Calculated properties

MS-PBEl predicts that the (101) surface plane of AuLaO (space group P4/nmm) (10.6 Å film) has an EA of 3.17 eV.
r2SCAN predicts that the (010) surface of La2YScO6 (space group P21/c) (5.9 Å film) has an EA of 1.86 eV.
r2SCAN+rVV10 gives the (112̄0) surface plane of SnAlBaH (space group P3m1) (6.9 Å film) an EA of 3.77 eV.
HISS predicts that a two-dimensional crystal of In₂SiS₂Se (space group P1̄) (1 layer) has an EA of 2.74 eV.